compound, symmetry, case, theory, remark, result
Mo3Te2Se2S2, P3m1, "(0001) surface, ending in S over Mo, S and Te and, on the other side, ending in Se over Mo, Se and Te", r²SCAN+rVV10, -, mean E_surf 0.19 J m⁻²; work of cleavage 23.7 meV/Å²; average isotropic surface stress (positive = tensile) 0.0 N/m
O12 Sc6 W1, "R-3, no. 148", "interstitial H atom, at the defect's most favorable μ limit", r²SCAN with HSE06 band edges, -, defect formation energy at mid-gap 0.38 eV
Ag2Zn0.25Fe0.75SiS4, "Pc, no. 7", random solid solution, HSE06, -, calculated band-gap energy 2.85 eV
α-Al2O3, -, defect pair of Hf substituting for Al and Zr substituting for Al, HSE06, some electrons of Hf_Al–Zr_Al(-3) may be the host's own; shallow levels aren't counted, lower limit of the stable charge-state range -3 e
H2 I3 O9 Rb1, "P1, no. 1", "(001) face, terminated by IO (out of IO2) over H (out of HI) and O and, on the other side, terminated by I (out of HI) over O (out of IO2) and O", r²SCAN, -, mean E_surf 0.33 J m⁻²; offset of the empty surface band minimum below the bulk CBM 0.59 eV; average isotropic surface stress (positive = tensile) -0.1 N/m
Hf1 Mg3 Sc4, "P4/mmm, no. 123", "(104) face, terminated by Hf1 Mg3 Sc4 over Hf1 Mg3 Sc4", r²SCAN, -, electron work function 3.89 eV
β-NaGaO2, -, Yb substituting for Na, r²SCAN with HSE06 band edges, further charges may be stable, unpaired-spin count for q = +2 1; unpaired-spin count for q = +1 0.00
ferroelectric LiTaO3, R3c, Gd on Li's site, r²SCAN with HSE06 band edges, further charges may be stable; 4f levels left out, (+2/+1) thermodynamic transition level above the valence band edge 4.88 eV; (+2/+1) thermodynamic transition level below the conduction band edge 0.50 eV